First-principles data

Task: estimate the hybrid DFT (HSE06) result for Hf substituting for Zr in ZrNbRu2 (space group P4/mmm) (1 in 8).
Answer: substitutional energy -0.25 eV

Q: What does hybrid DFT (HSE06) give for ZrNiIr (space group Imma, orthorhombic)?
A: The DOS within ~0.4 eV of E_F is 0.675 states/eV per atom.